DFT results

With HSE06 on r2SCAN geometries, we obtain for an O atom (neighbours Ga at 1.86 Å (which has 3 O), Ga at 1.88 Å (5 O), Ga at 1.91 Å (4 O); 2.6 Å from the defect) at an O vacancy holding one H (charge 0; as H on metal; the missing O was bonded to 3 Ga; nearest metals Ga at 1.9 Å, Ga at 2.0 Å, Ga at 3.0 Å, Ga at 3.0 Å and Ga at 3.0 Å) in amorphous form of Ga2O3 (remark: not checked against measurements; a learned potential made the glass; this form is never the stable one in HSE06) an isotropic ¹⁷O hyperfine coupling of -103 MHz, a principal ¹⁷O hyperfine value (smallest in size) of -91.0 MHz, a principal ¹⁷O hyperfine value (middle in size) of -91.0 MHz and a principal ¹⁷O hyperfine value (largest in size) of -126 MHz.
Calculations on the initial uptake of methoxo(methyl)bis(methylcyclopentadienyl)hafnium after the inhibitor (dimethylamino)trimethylsilane (100 Pa; a layer with a one-molecule gap in each cell wherever it stays) on bare Cu(111) vs. a-SiO2 (4.1 OH/nm²) (P_prec = 10 Pa) with transition-state theory on optB88-vdW//r2SCAN+rVV10 (no better than guessing on published processes) (remark: r2SCAN+rVV10 missed its lab check on sticking probabilities; first steps on ideal surfaces, not a film's selectivity; one patch of a glass that a learned potential made; the limits are for a further step that takes 1 s or no time; the reference surface relaxed to a lower form; the slab has a lower form; this approach missed its lab check on selectivity; uptake on Cu(111) may be too high; uptake on SiO2 may be too high) yield a lower limit of log10 of the uptake rate on Cu(111) over that on SiO2 (150 °C) of -5.2, a lower limit of log10 of the uptake rate on Cu(111) over that on SiO2 (250 °C) of -4.8, a upper limit of log10 of the uptake rate on Cu(111) over that on SiO2 (150 °C) of 3.0 and a upper limit of log10 of the uptake rate on Cu(111) over that on SiO2 (250 °C) of 1.8.
With r2SCAN, we obtain for Hf2Zn (space group I4/mmm) (at the r2SCAN equilibrium geometry) a ballistic conductance per area (across the (001) plane) of 0.403 ×10¹⁵ S/m², a ballistic conductance per area (across the (100) plane) of 0.654 ×10¹⁵ S/m², a ballistic conductance per area (across the (110) plane) of 0.650 ×10¹⁵ S/m², a ballistic conductance per area (across the (101) plane) of 0.643 ×10¹⁵ S/m² and a ballistic conductance per area (across the (111) plane) of 0.646 ×10¹⁵ S/m².
With r2SCAN+rVV10, we obtain for an F atom (bonded to C; one of 5 alike) of intact adsorbed hexafluoroacetylacetone (enol) on pristine (-111) facet of m-ZrO2 (at a coverage of 0.75/nm²) (remark: at best metastable, as a reacted form is lower) a bond length F-C of 1.34 Å and a height above the adsorbate-free surface's top heavy atom of 1.8 Å.
Calculations on the Ar interstitial (Ar_i) in LiNbO3-type LiTaO3 (optimal growth conditions for doping, Ar at 0 eV on a chemical-potential scale where the pure element is 0) with r2SCAN with HSE06 band edges (remark: a lower state may be missing; the guest may have taken a host atom's site; not checked against measurements) yield a formation energy with Fermi level at valence band top (charge +3) of 0.04 eV, a formation energy with Fermi level at valence band top (charge +2) of 1.46 eV, a formation energy with Fermi level at valence band top (charge 0) of 4.83 eV and a formation energy with Fermi level in mid gap of 4.83 eV.
With harmonic transition-state theory on optB88-vdW//rev-vdW-DF2, we obtain for CH3CHCHC* dissociation to CH3CCHC* + H* at the (10-11) surface of ruthenium (remark: the same calculation in rev-vdW-DF2 missed its lab check on barriers) a log10 of the forward rate constant in s⁻¹ (200 °C) of 9.7, a log10 of the forward rate constant in s⁻¹ (300 °C) of 10.3, a log10 of the forward rate constant in s⁻¹ (400 °C) of 10.7 and a log10 of the backward rate constant in s⁻¹ (300 °C, per site at unit coverages) of 7.3.
Calculations on a Fe dopant on a Si site (Fe_Si) in quartz (SiO2) (space group P3221) (-2 charge state, S = 2, near-C2 symmetry) with r2SCAN on HSE06 geometries yield a net spin on all the Fe atoms of 3.65 electrons, a net spin on all the O atoms of 0.32 electrons and a net spin on all the Si atoms of 0.04 electrons.
With HSE06 on r2SCAN geometries, we obtain for an O atom (bonded to 4 In; 3.09 Å from the defect) at an O vacancy holding one H (charge +1; as H on metal; the missing O was bonded to 4 In; nearest metals In at 1.9 Å, In at 2.2 Å, In at 2.3 Å, In at 2.5 Å and In at 3.7 Å) in amorphous form of In2O3 (remark: such values missed their lab check; a learned potential made the glass) a quadrupole coupling C_Q of ¹⁷O of -2.46 MHz.
With HSE06, we obtain for a vacancy–vacancy defect pair (V_O–V_O) in polar orthorhombic HfO2 (space group Pca21) (ground-state structure at each charge state q) (remark: not checked against measurements) a slope of the formation energy with tensile biaxial strain in the (001) plane (charge -4, Fermi level at the valence band top) of -15 meV/% and a slope of the formation energy with tensile strain under uniaxial stress along [100] (charge -4, Fermi level at the valence band top) of 117 meV/%.
With rev-vdW-DF2, we obtain for a substitutional Ge impurity at a lattice site 4.5 Å beneath the (111) surface of Pd (remark: this method missed its lab check on pure metals) a substitution energy (Ge taken from solid Ge, Pd returned to solid Pd) of -1.67 eV.
With PBE0-D3(BJ)/SMD//B3LYP-D4, we obtain for the aqueous reaction HF + Si(NH2)3(NHSi(NH2)3) → SiF(NH2)3 + Si(NH2)4 (undissociated molecules at 1 mol/L in pure water, no explicit solvent) (remark: checked against only a few measurements; the continuum hydrates HF too weakly) a Gibbs energy of reaction at 25 °C of -84.8 kJ/mol.
Calculations on the gas-phase dissociative ionization e⁻ + RhMeCl → RhMe⁺ + Cl + 2 e⁻ with B2GP-PLYP-D3(BJ)//ωB97X-D3(BJ) (remark: not checked against measurements; spin-contaminated) yield a thermochemical threshold energy at 0 K of 11.30 eV.